Computed values

* amorphous HfO₂ surface with an OH density of 6.7 nm⁻², reaction O-H* + HfCp(OMe)3 → O-Hf(C5H5)(OMe)2* + MeOH (HfCp(OMe)3 = (cyclopentadienyl)trimethoxohafnium) at a full inhibitor layer of butanethiol (bound by BuSH + OH* → C4H9S* + H2O; 3.3 per nm²), supercell area 1.19 nm², p_gas = 10 Pa: transition-state theory on rev-vdW-DF2//r2SCAN+rVV10 (remark: not checked against measurements; a surface atom is drawn up, over an unknown barrier; an unconfirmed saddle; one patch of a glass that a learned potential made; with estimated vibrations) common logarithm of the forward reaction rate coefficient (per second, from the adsorbed state) at 250 °C -2.0
* bare W(110) slab, H2 adsorbed on a full inhibitor layer of ethanethiol (bound by EtSH → C2H5S* + ½ H2; 6.1 per nm²), 1.48 nm² periodic slab model: RPBE//r2SCAN+rVV10 (remark: r2SCAN+rVV10 missed its lab check on layers' densities and losses) molecular adsorption energy (negative if bound) -0.01 eV
* pristine (100) surface of TiN, Mo(CO)6 adsorbed on a full inhibitor layer of HCOOH (bound by HCOOH → CHO2* + ½ H2; 5.6 per nm²), less one molecule per cell,, supercell area 1.78 nm², p_gas = 10 Pa: transition-state theory on optB88-vdW//r2SCAN+rVV10 (remark: not checked against measurements; its electronic state is in doubt; with estimated vibrations) common logarithm of the fraction of sites occupied by the intact molecule at equilibrium at 250 °C, disregarding reactions -5.3
* bare Co(0001) slab, H2O adsorbed on a full inhibitor layer of acetylacetone (enol) (bound by Hacac → C5H7O2* + ½ H2; 2.7 per nm²), supercell area 1.47 nm², p_gas = 10 Pa: transition-state theory on rev-vdW-DF2//r2SCAN+rVV10 (remark: r2SCAN+rVV10 missed its lab check on layers' densities and losses) common logarithm of the fraction of sites occupied by the intact molecule at equilibrium at 250 °C, disregarding reactions -7.7
* F-terminated amorphous Al₂O₃ (7.2 F nm⁻²), reaction Ru(PhEt)(Et-chd) → Ru(PhEt)* + Et-chd (Ru(PhEt)(Et-chd) = (1-ethyl-1,4-cyclohexadiene)(ethylbenzene)ruthenium), supercell area 1.11 nm², p_gas = 10 Pa: transition-state theory on HSE06-D3(BJ)//r2SCAN+rVV10 (remark: r2SCAN+rVV10 missed its lab check on sticking probabilities; a higher saddle may lie on the way; a lower path may exist; crowded by its periodic images; one patch of a glass that a learned potential made; the saddle may be that of another motion; the slab has a lower form) lg(r_net / s⁻¹) per site, competing pathways excluded, T = 150 °C -11.1, lg(r_net / s⁻¹) per site, competing pathways excluded, T = 250 °C -6.9, lg(r_net / s⁻¹) per site, competing pathways excluded, T = 350 °C -5.7, lg(r_net / s⁻¹) per site, competing pathways excluded, T = 450 °C -4.8
* bare Ru(0001) slab, reaction Al(iBu)3 → Al(iBu)2* + iBu* (Al(iBu)3 = triisobutylaluminium) at a full inhibitor layer of aniline (bound by aniline → C6H6N* + ½ H2; 1.9 per nm²), less one molecule per cell,, supercell area 1.57 nm², p_gas = 10 Pa: transition-state theory on optB88-vdW//r2SCAN+rVV10 (remark: not checked against measurements; from a constrained structure, not a true saddle; with estimated vibrations) common logarithm of the rate coefficient for the reverse process (per second) at 250 °C 9.3, base-10 logarithm of the per-site forward rate in s⁻¹ at 250 °C, assuming no reverse reaction 4.2
* ZnO(0001) (wurtzite, hydroxylated, bridging OH 5.6/nm²), reaction [C6H5N]H* + Ru(EtCp)2 → [C6H5N]Ru(EtCp)* + EtCpH (Ru(EtCp)2 = bis(ethylcyclopentadienyl)ruthenium) at a full inhibitor layer of aniline (bound by aniline + OH* → C6H6N* + H2O; 4.9 per nm²), less one molecule per cell,, 1.44 nm² periodic slab model: rev-vdW-DF2//r2SCAN+rVV10 (remark: not checked against measurements; from a constrained structure, not a true saddle; the polar slab has an unscreened field) transition-state energy relative to the separated reactants 5.79 eV, transition-state energy relative to the adsorbed state 6.38 eV
* native cobalt oxide, modelled as wurtzite CoO(0001) with 5.7 bridging OH/nm², reaction O-H* + Ru(tmm)(CO)3 → O-Ru(CO)3(tmm·H)* (Ru(tmm)(CO)3 = tricarbonyl(trimethylenemethane)ruthenium) at a full inhibitor layer of butanethiol (bound by BuSH + OH* → C4H9S* + H2O; 5.7 per nm²), less one molecule per cell,, supercell area 1.40 nm², p_gas = 10 Pa: transition-state theory on rev-vdW-DF2//r2SCAN+rVV10 (remark: not checked against measurements; a higher saddle may lie on the way; from a constrained structure, not a true saddle; this method nearly closes the oxide's gap; with estimated vibrations) Arrhenius Ea of the reaction from the adsorbed state at 250 °C 3.29 eV, common logarithm of the forward reaction rate coefficient (per second, from the adsorbed state) at 250 °C -18.8, log10 of the reaction probability at 250 °C -33.4
* β-Si3N4(0001) with 6.0 OH and 6.0 NH per nm², carrying the product of O-H* + Mo(NMe2)4 → O-Mo(NMe2)3* + HNMe2, reaction Mo(NMe2)3* + H2 → MoH(NMe2)2* + HNMe2, supercell area 1.50 nm², p_gas = 10 Pa: transition-state theory on HSE06-D3(BJ)//r2SCAN+rVV10 (remark: not checked against measurements; a bond of the adsorbed molecule is much longer than in the gas; the precursor's own reaction is doubtful; the slab has a lower form) Arrhenius Ea of the reaction from the adsorbed state at 250 °C 0.89 eV, common logarithm of the forward reaction rate coefficient (per second, from the adsorbed state) at 250 °C 4.9
* model native oxide of W: a-WO₃, 4.1 OH nm⁻², bis(ethylbenzene)molybdenum adsorbed, 1.46 nm² periodic slab model: r2SCAN+rVV10 (remark: an electron probably moves on adsorption; one patch of a glass that a learned potential made; the adsorbed molecule is an ion) d(H_ads–O_surf), shortest 2.22 Å, net charge of the adsorbed molecule by Bader charge analysis 0.90 e
* H-capped germanium (100)-(2×1) surface, one H on each atom of the dimers, MoOCl4 adsorbed, 1.28 nm² periodic slab model: transition-state theory on r2SCAN+rVV10 (remark: not checked against measurements; an electron probably moves on adsorption) activation energy of non-dissociative desorption at 250 °C (Arrhenius) 0.87 eV, log10 of the frequency factor for molecular desorption in s⁻¹ at 250 °C 16.2, 150 °C rate constant for desorption as the intact molecule, as log10(k/s⁻¹) 5.9, 250 °C rate constant for desorption as the intact molecule, as log10(k/s⁻¹) 7.9, 350 °C rate constant for desorption as the intact molecule, as log10(k/s⁻¹) 9.2, 450 °C rate constant for desorption as the intact molecule, as log10(k/s⁻¹) 10.1
* bare Cu(111) slab, reaction Al(iBu)3 → AlC8H18* + C4H8* + H* (in which further bonds part too; Al(iBu)3 = triisobutylaluminium), supercell area 1.48 nm², p_gas = 10 Pa: transition-state theory on r2SCAN+rVV10 (remark: this method missed its lab check on sticking probabilities; a by-product's leaving isn't counted; a lower path may exist; assumes that the H is carried off; other bonds change too) lg(r_net / s⁻¹) per site, competing pathways excluded, T = 150 °C 3.0, lg(r_net / s⁻¹) per site, competing pathways excluded, T = 250 °C 4.1, lg(r_net / s⁻¹) per site, competing pathways excluded, T = 350 °C 4.2, lg(r_net / s⁻¹) per site, competing pathways excluded, T = 450 °C 4.1
* amorphous MoO3 with 4.1 OH per nm² (a model of molybdenum's native oxide), carrying the product of O-H* + Ru(dmpd)2 → O-Ru(dmpd)* + Hdmpd, reaction Ru(dmpd)* + H2 → RuH(dmpd)* + H* (with that H on an atom that held the fragment), supercell area 1.46 nm², p_gas = 10 Pa: transition-state theory on r2SCAN+rVV10 (remark: not checked against measurements; from a constrained structure, not a true saddle; one patch of a glass that a learned potential made; the precursor's own reaction is doubtful; with estimated vibrations) Arrhenius Ea of the reaction from the adsorbed state at 250 °C 1.06 eV, lg(A/s⁻¹) for the forward reaction of the adsorbed reactant, T = 250 °C 11.8, common logarithm of the forward reaction rate coefficient (per second, from the adsorbed state) at 250 °C 1.6, common logarithm of the rate coefficient for the reverse process (per second) at 250 °C 1.1, base-10 logarithm of the per-site forward rate in s⁻¹ at 250 °C, assuming no reverse reaction -6.2
* amorphous SiO₂ surface with an OH density of 4.1 nm⁻², (1,3-cyclohexadiene)(methylcyclopentadienyl)iridium adsorbed, 1.45 nm² periodic slab model: transition-state theory on r2SCAN+rVV10 (remark: not checked against measurements; one patch of a glass that a learned potential made; the slab has a lower form) activation energy of non-dissociative desorption at 250 °C (Arrhenius) 1.01 eV, log10 of the frequency factor for molecular desorption in s⁻¹ at 250 °C 17.9, 150 °C rate constant for desorption as the intact molecule, as log10(k/s⁻¹) 5.9, 250 °C rate constant for desorption as the intact molecule, as log10(k/s⁻¹) 8.2, 350 °C rate constant for desorption as the intact molecule, as log10(k/s⁻¹) 9.8, 450 °C rate constant for desorption as the intact molecule, as log10(k/s⁻¹) 10.9
* bare Mo(110) slab, reaction [C4H9O3P]H* + MoF6 → [C4H9O3P]MoF5* + HF at a full inhibitor layer of butylphosphonic acid (bound by BuPO3H2 → PC4H10O3* + ½ H2; 5.9 per nm²), 1.54 nm² periodic slab model: r2SCAN+rVV10 (remark: not checked against measurements; from a constrained structure, not a true saddle; its electronic state is in doubt; the adsorbed precursor is ionized, so this holds only at about one per cell) transition-state energy relative to the adsorbed state 4.32 eV
* hydroxylated rutile SnO2(110), with 4.7 terminal OH and 4.7 bridging OH per nm², MoF6 adsorbed, 1.29 nm² cell, gas at 10 Pa: transition-state theory on ωB97M-V//r2SCAN+rVV10 (remark: not checked against measurements; includes a surface proton's move; sensitive to the slab's thickness) common logarithm of the fraction of sites occupied by the intact molecule at equilibrium at 250 °C, disregarding reactions -1.4
* amorphous Si₂N₂O substrate exposing 1.7 NH₂, 3.4 OH and 3.4 NH sites per square nanometer, bis(cyclopentadienyl)ruthenium adsorbed, supercell area 1.18 nm², p_gas = 10 Pa: transition-state theory on optB88-vdW//r2SCAN+rVV10 (remark: not checked against measurements; one patch of a glass that a learned potential made; the slab has a lower form) common logarithm of the fraction of sites occupied by the intact molecule at equilibrium at 250 °C, disregarding reactions -4.9
* TiN(111) bearing a full monolayer of O on the next N sites, one third of them capped with H, vs. amorphous SiO₂ at 4.1 OH/nm², initial uptake of methoxo(methyl)bis(methylcyclopentadienyl)hafnium with no inhibitor, precursor partial pressure 10 Pa: transition-state theory on r2SCAN+rVV10 (no better than guessing on published processes) (remark: this method missed its lab check on sticking probabilities; first steps on ideal surfaces, not a film's selectivity; one patch of a glass that a learned potential made; the reference surface relaxed to a lower form; the slab has a lower form; this approach missed its lab check on selectivity; uptake on oxidised TiN may be too low) decimal log of the ratio of uptake rates on oxidized TiN and on SiO₂ at 150 °C -4.3, decimal log of the ratio of uptake rates on oxidized TiN and on SiO₂ at 250 °C -4.2, decimal log of the ratio of uptake rates on oxidized TiN and on SiO₂ at 350 °C -3.6
* θ-TaN(0001), with a full layer of NH in the places of the next N, reaction N-H* + MoF6 → N-MoF5* + HF, 0.89 nm² cell: r2SCAN+rVV10 (remark: its electronic state is in doubt) dTS(H–F) of the bond formed in the reaction 1.20 Å, dTS(Mo–N) of the bond formed in the reaction 2.07 Å, dTS(N–H) of the bond cleaved in the reaction 1.30 Å, dTS(Mo–F) of the bond cleaved in the reaction 2.15 Å, lower limit on the imaginary-mode wavenumber at the TS 1017 cm-1, ΔE_ZPE of the transition state with respect to the isolated reactants -0.05 eV
* clean (010) surface of orthorhombic NiSi (Pnma, b < a and b < c), reaction RuCp2 → Ru(C5H5)* + C5H5* (RuCp2 = bis(cyclopentadienyl)ruthenium), 1.13 nm² periodic slab model: rev-vdW-DF2//r2SCAN+rVV10 (remark: r2SCAN+rVV10 missed its lab check on barriers; a higher saddle may lie on the way; a structure isn't fully relaxed; crowded by its periodic images; the adsorbed molecule has a nearly broken bond; the path was followed in a higher electronic state; the slab has a lower form) transition-state energy relative to the adsorbed state 1.41 eV
* bare Ir(111) slab, (cyclopentadienyl)tris(dimethylamido)hafnium adsorbed, 1.02 nm² periodic slab model: transition-state theory on r2SCAN+rVV10 (remark: crowded by its periodic images; the adsorbed molecule has a nearly broken bond) activation energy of non-dissociative desorption at 250 °C (Arrhenius) 3.89 eV, log10 of the frequency factor for molecular desorption in s⁻¹ at 250 °C 22.6, 150 °C rate constant for desorption as the intact molecule, as log10(k/s⁻¹) -23.8, 250 °C rate constant for desorption as the intact molecule, as log10(k/s⁻¹) -15.0, 350 °C rate constant for desorption as the intact molecule, as log10(k/s⁻¹) -8.9, 450 °C rate constant for desorption as the intact molecule, as log10(k/s⁻¹) -4.6
* bare (100)-oriented Si₀.₅Ge₀.₅ surface reconstructed into a p(2×2) pattern of tilted dimers, reaction Si3H8 → SiH(SiH3)2* + H*, supercell area 1.22 nm², p_gas = 10 Pa: transition-state theory on optB88-vdW//r2SCAN+rVV10 (remark: r2SCAN+rVV10 missed its lab check on sticking probabilities; a lower path may exist; one random arrangement of the alloy) lg(r_net / s⁻¹) per site, competing pathways excluded, T = 150 °C 3.3, lg(r_net / s⁻¹) per site, competing pathways excluded, T = 250 °C 2.5, lg(r_net / s⁻¹) per site, competing pathways excluded, T = 350 °C 1.9, lg(r_net / s⁻¹) per site, competing pathways excluded, T = 450 °C 0.9
* bare Rh(111) slab, (dimethylamino)trimethylsilane adsorbed, 0.99 nm² periodic slab model: rev-vdW-DF2//r2SCAN+rVV10 (remark: this method missed its lab check on desorption; its electronic state is in doubt; r2SCAN+rVV10's magnetism here may be an artefact) molecular adsorption energy (negative if bound) -1.17 eV
* (0001) face of AlN with NH₂ on three quarters of the surface aluminum atoms and NH₃ on the remainder, after MoOF₄ converts one N-H* site to N-MoOF₃* with loss of HF, reaction MoOF3* + H2 → MoHOF2* + HF, supercell area 1.00 nm², p_gas = 10 Pa: transition-state theory on r2SCAN+rVV10 (remark: not checked against measurements; the polar slab has an unscreened field; the precursor's own reaction is doubtful; the reference surface relaxed to a lower form) Arrhenius Ea of the reaction from the adsorbed state at 250 °C 1.36 eV, lg(A/s⁻¹) for the forward reaction of the adsorbed reactant, T = 250 °C 10.2, common logarithm of the forward reaction rate coefficient (per second, from the adsorbed state) at 250 °C -2.9, common logarithm of the rate coefficient for the reverse process (per second) at 250 °C 10.2, EA (Arrhenius) for volatile product desorption at 250 °C 0.48 eV, base-10 logarithm of the Arrhenius A factor for release of the gaseous product from the surface, in s⁻¹, at 250 °C 15.0